DFT results

| crystal | symmetry | system | method | remark | result |
|---|---|---|---|---|---|
| monoclinic ZrO2 | P21/c | Ca on Zr's site next to interstitial H, charge -1, C1 symmetry | r2SCAN | - | H–O bond length at the defect 0.990 angstrom; H...O separation between the hydrogen of the defect and the closest acceptor it points towards 1.754 angstrom; total spin magnetic moment 0 μB |
| ordered Hf0.5Zr0.5O2 | Pc | complex formed by a missing zirconium atom and interstitial hydrogen, polar orthorhombic phase, alternating Hf and Zr (001) layers, charge state -3, C1 symmetry | PBEsol at r2SCAN's lattice | - | H–O bond length at the defect 0.979 angstrom; H...O separation between the hydrogen of the defect and the closest acceptor it points towards 2.277 angstrom |
| monoclinic HfO2 | P21/c | complex formed by a missing hafnium atom and interstitial hydrogen, C1-symmetric defect with net charge -3 | PBEsol at r2SCAN's lattice | - | H–O bond length at the defect 1.014 angstrom; H...O separation between the hydrogen of the defect and the closest acceptor it points towards 1.703 angstrom |
| β-Ga2O3 | C2/m | complex formed by a sulfur substitutional on oxygen and interstitial hydrogen, defect charge +1, O site with CN = 3, C1 point symmetry | HSE06 at r2SCAN's lattice | the structure may be metastable in r2SCAN | H–O bond length at the defect 0.972 angstrom; H...O separation between the hydrogen of the defect and the closest acceptor it points towards 2.466 angstrom |
| wurtzite ZnO | - | complex formed by a copper substitutional on zinc and interstitial hydrogen, charge state +1, Cs symmetry | RPBE at r2SCAN's lattice | - | H–O bond length at the defect 0.979 angstrom; H...O separation between the hydrogen of the defect and the closest acceptor it points towards 2.366 angstrom |
| alpha-Al2O3 | R-3c | complex formed by a lanthanum substitutional on aluminum and interstitial hydrogen, C1-symmetric defect with net charge +1 | r2SCAN | - | H–O bond length at the defect 0.984 angstrom; H...O separation between the hydrogen of the defect and the closest acceptor it points towards 1.779 angstrom; total spin magnetic moment 0 μB |